GeTe [#194] by HSEsol → calculated band gap 0.0 eV; vs measured: GeTe (amorphous): optical gap 0.7 eV (298 K, Tauc gap)
AgIn [#164] by r2SCAN+SOC → calculated band gap 0.0 eV
Na₂HCl [#166], +3% biaxial strain in the (0001) plane by LDA → calculated band gap 3.6 eV
SiGe [#15], at 2 GPa by PBEsol → calculated band gap 0.4 eV; vs measured: Si0.5Ge0.5 (alloy, amorphous): optical gap 1.43 eV (film, hydrogenated a-Si,Ge:H, about 50 at.% Ge, magnetron sputtered, Tauc plot)